First-principles data

amorphous InGaZnO4 (cooled at 3 K/ps), Ga atom (bonded to 4 O; 2.88 Å from the defect) at an O vacancy (charge +2; the missing O was bonded to 2 In, 1 Ga and 1 Zn; nearest metals In at 2.4 Å, In at 2.5 Å, Zn at 2.5 Å, Ga at 2.9 Å and Ga at 3.4 Å)
functional: LAK on r2SCAN geometries
remark: such values missed their lab check; a learned potential made the glass
C_Q(⁷¹Ga): 22.1 MHz